Simulation summary

clean W(100) surface, one impact of a neutral 15 eV He atom, incidence along the surface normal, impact parameter 1.18 Å with respect to first-layer W and 1.37 Å with respect to W at 1.5 Å depth, surface temperature 0 K, depth counted downward from the top host atom
functional: r2SCAN molecular dynamics
remark: one trajectory, not a mean
distance from the projectile to the nearest atom at 436.4 fs: 1.69 angstrom

a-SiO₂ surface at a free OH coverage of 1.4 per nm², one impact of a neutral 35 eV Ar atom, normal incidence, impact parameters 0.34 Å to O (0.6 Å deep) and 1.46 Å to Si (1.2 Å deep), slab at 0 K, depth measured from the topmost host atom, positive inward
functional: r2SCAN molecular dynamics
remark: one trajectory, not a mean; a learned potential made the glass
distance from the projectile to the nearest atom at 38.3 fs: 1.98 angstrom
distance from the projectile to the nearest atom at 51.6 fs: 2.35 angstrom
distance from the projectile to the nearest atom at 92.1 fs: 3.04 angstrom
distance from the projectile to the nearest atom at 135.4 fs: 2.19 angstrom
distance from the projectile to the nearest atom at 216.9 fs: 2.67 angstrom
distance from the projectile to the nearest atom at 325.6 fs: 2.44 angstrom

bare Cu(111), one impact of a neutral 50 eV Ar atom, incident at 55° from the normal, on a line that passes 1.03 Å from Cu at the top and 1.82 Å from Cu at the top, slab at 0 K, depths below the host's highest atom, negative above it
functional: r2SCAN molecular dynamics
remark: one trajectory, not a mean
distance from the projectile to the nearest atom at 100.5 fs: 4.37 angstrom

clean (-111) surface of monoclinic HfO₂, one impact of a neutral 50 eV Ar atom, θ = 75°, impact parameters 1.67 Å to Hf at 0.9 Å below the top and 1.94 Å to O at 0.4 Å below the top, T = 0 K, depth z positive into the slab from the highest host atom, z < 0 above it
functional: r2SCAN molecular dynamics
remark: one trajectory, not a mean
distance from the projectile to the nearest atom at 133.2 fs: 4.31 angstrom

bare a-Al₂O₃ surface, one impact of a neutral 25 eV Ar atom, along the normal, targeting a point 0.1 Å from the highest Al, on a line 0.10 Å from Al 0.5 Å below the top and 1.69 Å from O at the top, slab at 0 K, depths under the host's highest atom (negative = above)
functional: r2SCAN molecular dynamics
remark: one trajectory, not a mean; a learned potential made the glass
distance from the projectile to the nearest atom at 1.2 fs: 3.77 angstrom
distance from the projectile to the nearest atom at 7.1 fs: 3.20 angstrom
distance from the projectile to the nearest atom at 13 fs: 2.56 angstrom
distance from the projectile to the nearest atom at 19 fs: 1.92 angstrom
distance from the projectile to the nearest atom at 25.9 fs: 1.48 angstrom
distance from the projectile to the nearest atom at 27.4 fs: 1.52 angstrom

Br-terminated Si(100)-(2×1) (one Br per dimer atom), one impact of a neutral 25 eV Xe atom, polar angle 0°, aim 0.1 Å from highest Si, trajectory clearing Br at 2.1 Å above the top by 0.77 Å and Si at the top by 0.10 Å, T_slab = 0 K, depth origin at the host's highest atom, positive downward
functional: r2SCAN molecular dynamics
remark: one trajectory, not a mean
distance from the projectile to the nearest atom at 66.7 fs: 2.70 angstrom
distance from the projectile to the nearest atom at 94.6 fs: 2.70 angstrom
distance from the projectile to the nearest atom at 219.3 fs: 2.71 angstrom
distance from the projectile to the nearest atom at 345.3 fs: 3.14 angstrom
distance from the projectile to the nearest atom at 513.3 fs: 3.31 angstrom
distance from the projectile to the nearest atom at 633.3 fs: 4.51 angstrom

WSe₂ (monolayer), one impact of a neutral 25 eV Ar atom, 0° incidence, targeted 0.1 Å from the highest W, straight-line path 1.84 Å from one top-layer Se atom and 1.87 Å from another, 0 K slab, z positive into the surface from the host's highest atom
functional: r2SCAN molecular dynamics
remark: one trajectory, not a mean
distance from the projectile to the nearest atom at 45.4 fs: 1.94 angstrom
distance from the projectile to the nearest atom at 63.8 fs: 2.78 angstrom
distance from the projectile to the nearest atom at 77 fs: 3.29 angstrom
distance from the projectile to the nearest atom at 89.3 fs: 3.61 angstrom
distance from the projectile to the nearest atom at 101.4 fs: 3.89 angstrom
distance from the projectile to the nearest atom at 113.5 fs: 4.19 angstrom

clean Mo(110) surface, one impact of a neutral 25 eV Xe atom, incidence: normal, aim offset: 0.1 Å from the highest Mo, impact parameters: 0.10 Å (Mo, top) and 1.47 Å (Mo, 2.1 Å below top), slab: 0 K, depth origin: highest host atom (negative = above)
functional: r2SCAN molecular dynamics
remark: one trajectory, not a mean
distance from the projectile to the nearest atom at 1.3 fs: 4.57 angstrom
distance from the projectile to the nearest atom at 11.6 fs: 3.95 angstrom
distance from the projectile to the nearest atom at 22.3 fs: 3.30 angstrom
distance from the projectile to the nearest atom at 33 fs: 2.65 angstrom
distance from the projectile to the nearest atom at 44.2 fs: 2.03 angstrom
distance from the projectile to the nearest atom at 52.2 fs: 1.86 angstrom